Simulation summary

Ag substituting for Zn (AgZn) in indium gallium zinc oxide (ZnInGaO4) [R3m] (ordered host, defect charge +1, defect density 1E20/cm³, carrier scattering of phonons omitted, direction-averaged) was studied in HSE06 (partly with r2SCAN force constants) + T-matrix and Boltzmann transport (remark: the same calculation in r2SCAN missed its lab check on dopants that give free carriers; the defect's scattering is probably a little low; the real, disordered material conducts heat much less well; probably a little high, from the phonon mesh), where its κ_L reduction at room temperature equals 26 % and its thermal resistivity increment ΔW (300 K) equals 14 m K/kW.

An O atom (bonded to 1 In and 2 Ga; 2.86 Å from the defect) at an O vacancy (charge +2; the missing O was bonded to 2 Ga and 1 Zn; nearest metals Ga at 1.9 Å, Zn at 2.1 Å, Ga at 2.6 Å, Ga at 3.2 Å and Zn at 3.3 Å) in amorphous In-Ga-Zn-O (In:Ga:Zn = 1:3:2) was studied in HSE06 on r2SCAN geometries (remark: such values missed their lab check; a learned potential made the glass), where its ¹⁷O QCC (C_Q) equals 5.27 MHz.

A free-standing (0001) nanofilm (thickness 3.02 nm) of molybdenum phosphide (MoP) [P-6m2] (19-atomic-layer slab, Mo termination on both surfaces, 300 K, current ∥ [11-20], atomic-sphere projection) was studied in r²SCAN, where its proportion of conductance from surface states in the ballistic limit (weight within 5 Å of the surface exceeding 75%) equals 17 %.

Vanadium substituting for Zn in zinc(II) oxide (ZnO) (total spin moment of 1 μB in the +2 charge state and 2 μB in the +1 charge state) was studied in DD-r2SCAN (remark: such barriers missed their lab check, and real ones can be far lower), where its activation barrier for capture of an electron at charge +2, Marcus model equals 0.07 eV, its classical thermal barrier for hole capture from the 1D configuration-coordinate model, starting charge state +1 equals 0.04 eV and its Marcus hole-capture barrier, q = +1 equals 0.03 eV.

Within HSE06, Ge on Zr's site next to Sr on Zr's site in monoclinic ZrO2 [P21/c] (in its lowest form at each charge) (remark: the pair may not be bound; not checked against measurements) is found to have a ΔE_f (q = -4, E_F = E_VBM) at a hydrostatic volume change ΔV/V_0 = -1.5% of 458 meV, a ΔE_f (q = -4, E_F = E_VBM) at a hydrostatic volume change ΔV/V_0 = +1.5% of -414 meV, a formation energy at -2% (001) biaxial strain relative to the unstrained crystal, charge state -4, Fermi level at the valence band maximum of 1098 meV, a formation energy at +2% (001) biaxial strain relative to the unstrained crystal, charge state -4, Fermi level at the valence band maximum of -1021 meV, a ΔE^f (q = -4, E_F = E_v, σ ∥ [100], ε = -1%) of 261 meV and a ΔE^f (q = -4, E_F = E_v, σ ∥ [100], ε = +1%) of -270 meV.

Within HSE06, an O–C defect pair (ON–CB) in c-boron nitride (charge -1, spin 1/2, about Cs symmetry, nucleus: B with 1 O at 1.52 Å, 2 N at 1.57 Å and 1 C at 1.58 Å, 1.58 Å from the atom with the most spin) (remark: in a test radical the isotropic part was over 25% off the all-electron value) is found to have a ¹¹B Fermi contact term A_iso of -14.2 MHz and a ¹¹B anisotropic hyperfine constant b (A∥ = a + 2b) of -1.49 MHz.

the reaction Ir(C2H4)2(acac)* → Ir(C2H4)2* + acac* on Ir(211) precovered with 2.2 Si per nm² (1.82 nm² cell, acac: acetylacetonate) was studied in r2SCAN+rVV10//rev-vdW-DF2 (remark: the same calculation in rev-vdW-DF2 missed its lab check on clean surfaces' barriers; the clean surface's value is doubtful; it binds differently on the clean surface), where its transition-state destabilisation relative to the clean surface, both energies referenced to the gas (positive = less stable) equals 0.03 eV.

Within optB86b-vdW on r2SCAN geometries, Ge substituting for Si (GeSi) in titanium silicocarbide (Ti3SiC2) [P63/mmc] (remark: not checked against measurements) is found to have a solution energy of Ge relative to bulk Ge and bulk Si of -0.13 eV.